Calculated properties

6H-Ba4Ta2O9 [P63/m, no. 176] by r2SCAN → S11 + S12 at 0 K 6.77 1/TPa, S13 at 0 K -3.72 1/TPa, S33 at 0 K 13.9 1/TPa
Ca2Al2O5 [Ima2] by r2SCAN → S11 at 0 K 6.99 1/TPa, S22 at 0 K 5.23 1/TPa, S33 at 0 K 4.29 1/TPa, S12 at 0 K -3.07 1/TPa, S13 at 0 K -1.94 1/TPa, S23 at 0 K 0.09 1/TPa
CuGe2P3 [Imm2, no. 44] by r2SCAN → S11 at 0 K 7.68 1/TPa, S22 at 0 K 6.23 1/TPa, S33 at 0 K 9.80 1/TPa, S12 at 0 K -0.15 1/TPa, S13 at 0 K -3.52 1/TPa, S23 at 0 K -2.46 1/TPa
CuAu-ordered GaAs0.5P0.5 [P-4m2, no. 115] by r2SCAN → S11 + S12 at 0 K 7.32 1/TPa, S13 at 0 K -3.07 1/TPa, S33 at 0 K 10.4 1/TPa
Si3C [P-4m2, no. 115] by r2SCAN → S11 + S12 at 0 K 4.12 1/TPa, S13 at 0 K -1.30 1/TPa, S33 at 0 K 4.72 1/TPa
CrB-type CaSi [Cmcm, no. 63] by r2SCAN → S11 at 0 K 10.8 1/TPa, S22 at 0 K 11.1 1/TPa, S33 at 0 K 8.74 1/TPa, S12 at 0 K -2.49 1/TPa, S13 at 0 K -1.91 1/TPa, S23 at 0 K -1.86 1/TPa
delafossite CuScO2 [R-3m, no. 166] by r2SCAN → S11 + S12 at 0 K 4.23 1/TPa, S13 at 0 K -1.12 1/TPa, S33 at 0 K 3.18 1/TPa
Ba3ZnSb2O9 [P63/mmc] by r2SCAN → S11 + S12 at 0 K 4.18 1/TPa, S13 at 0 K -1.08 1/TPa, S33 at 0 K 4.92 1/TPa
TiAs [P63/mmc, no. 194] by r2SCAN → S11 + S12 at 0 K 5.15 1/TPa, S13 at 0 K -2.20 1/TPa, S33 at 0 K 6.61 1/TPa
tetragonal FeSe by r2SCAN+rVV10 → S11 + S12 at 0 K 11.4 1/TPa, S13 at 0 K -5.65 1/TPa, S33 at 0 K 41.7 1/TPa
SrCu2O3 [Cmmm, no. 65] by r2SCAN → S11 at 0 K 4.72 1/TPa, S22 at 0 K 4.56 1/TPa, S33 at 0 K 9.78 1/TPa, S12 at 0 K -2.19 1/TPa, S13 at 0 K -0.50 1/TPa, S23 at 0 K -1.10 1/TPa
Bi2MgO6 [P42/mnm] by r2SCAN → S11 + S12 at 0 K 4.64 1/TPa, S13 at 0 K -1.60 1/TPa, S33 at 0 K 4.57 1/TPa
HfTi2N [Cmmm, no. 65] by r2SCAN → S11 at 0 K 3.79 1/TPa, S22 at 0 K 3.79 1/TPa, S33 at 0 K 3.03 1/TPa, S12 at 0 K -1.07 1/TPa, S13 at 0 K -0.64 1/TPa, S23 at 0 K -0.36 1/TPa
LaPt2B [P6222, no. 180] by r2SCAN → S11 + S12 at 0 K 6.50 1/TPa, S13 at 0 K -4.72 1/TPa, S33 at 0 K 13.5 1/TPa
chalcopyrite ZnGeAs2 by r2SCAN → S11 + S12 at 0 K 8.89 1/TPa, S13 at 0 K -4.03 1/TPa, S33 at 0 K 12.9 1/TPa
tellurantimony (Sb2Te3) by r2SCAN+rVV10 → S11 + S12 at 0 K 13.4 1/TPa, S13 at 0 K -7.60 1/TPa, S33 at 0 K 39.1 1/TPa
Co2B [I4/mcm, no. 140] by r2SCAN → S11 + S12 at 0 K 2.32 1/TPa, S13 at 0 K -1.24 1/TPa, S33 at 0 K 4.04 1/TPa
NASICON-type AgTi2(PO4)3 by r2SCAN → S11 + S12 at 0 K 4.39 1/TPa, S13 at 0 K -2.27 1/TPa, S33 at 0 K 7.55 1/TPa
SrAgAs [P63/mmc, no. 194] by r2SCAN → S11 + S12 at 0 K 6.31 1/TPa, S13 at 0 K -2.16 1/TPa, S33 at 0 K 15.6 1/TPa
BaNb7O9 [P4/mmm, no. 123] by r2SCAN → S11 + S12 at 0 K 1.96 1/TPa, S13 at 0 K -0.57 1/TPa, S33 at 0 K 3.16 1/TPa
La2SnO2S3 [Pnma] by r2SCAN → S11 at 0 K 8.42 1/TPa, S22 at 0 K 12.3 1/TPa, S33 at 0 K 9.66 1/TPa, S12 at 0 K -3.28 1/TPa, S13 at 0 K -0.92 1/TPa, S23 at 0 K -3.53 1/TPa
zircon-type ScVO4 by r2SCAN → S11 + S12 at 0 K 3.63 1/TPa, S13 at 0 K -1.30 1/TPa, S33 at 0 K 4.22 1/TPa
Ti2Si [I4/mcm, no. 140] by r2SCAN → S11 + S12 at 0 K 3.13 1/TPa, S13 at 0 K -0.76 1/TPa, S33 at 0 K 3.64 1/TPa
scheelite-type LuVO4 [I41/a, no. 88] by r2SCAN → S11 + S12 at 0 K 3.23 1/TPa, S13 at 0 K -1.48 1/TPa, S33 at 0 K 5.67 1/TPa
ordered Mg0.75Zn0.25O [P4/mmm, no. 123] by r2SCAN → S11 + S12 at 0 K 3.30 1/TPa, S13 at 0 K -1.29 1/TPa, S33 at 0 K 4.55 1/TPa
ordered Cd0.5Zn0.5Te [P-4m2, no. 115] by r2SCAN+rVV10 → S11 + S12 at 0 K 19.6 1/TPa, S13 at 0 K -12.1 1/TPa, S33 at 0 K 30.8 1/TPa
YCoGe [Pnma, no. 62] by r2SCAN → S11 at 0 K 6.35 1/TPa, S22 at 0 K 6.19 1/TPa, S33 at 0 K 10.3 1/TPa, S12 at 0 K -0.24 1/TPa, S13 at 0 K -2.42 1/TPa, S23 at 0 K -3.20 1/TPa
calcio-olivine (Ca2SiO4) by r2SCAN → S11 at 0 K 10.9 1/TPa, S22 at 0 K 8.67 1/TPa, S33 at 0 K 6.93 1/TPa, S12 at 0 K -3.47 1/TPa, S13 at 0 K -2.54 1/TPa, S23 at 0 K -1.96 1/TPa
SrZnO2 [Pnma] by r2SCAN → S11 at 0 K 6.89 1/TPa, S22 at 0 K 5.23 1/TPa, S33 at 0 K 5.96 1/TPa, S12 at 0 K -1.20 1/TPa, S13 at 0 K -1.54 1/TPa, S23 at 0 K -1.35 1/TPa
Mo3B2 [P4/mbm] by r2SCAN → S11 + S12 at 0 K 1.71 1/TPa, S13 at 0 K -0.64 1/TPa, S33 at 0 K 2.41 1/TPa
ZnAl4As4Se [R3m, no. 160] by r2SCAN → S11 + S12 at 0 K 6.17 1/TPa, S13 at 0 K -1.54 1/TPa, S33 at 0 K 7.68 1/TPa
Mg3V2O8 [R-3m] by r2SCAN → S11 + S12 at 0 K 4.64 1/TPa, S13 at 0 K -1.58 1/TPa, S33 at 0 K 5.32 1/TPa